DFT results

When an In atom (with a share of the trapped electrons; neighbours O at 2.19, 2.31, 2.32 and 2.33 Å; nearest metal In at 2.95 Å; 4.58 Å from the defect) at interstitial H (charge -1; as a hydroxyl; nearest metals In at 2.5 Å, Zn at 2.6 Å, In at 2.6 Å, Ga at 2.8 Å and Zn at 2.8 Å) in amorphous InGaZnO4 (cooled at 3 K/ps) is calculated with r²SCAN ΔSCF (remark: not checked against measurements; a learned potential made the glass; it may ionize in a larger cell; metals trap two of the electrons, and in HSE06 such forms are almost never as stable as charge +1; without the cell's charged background, about 0.2 eV higher per unit of positive charge), the core-level In 3d binding-energy shift (relative to its element's mean in the defect-free film) is -0.28 eV.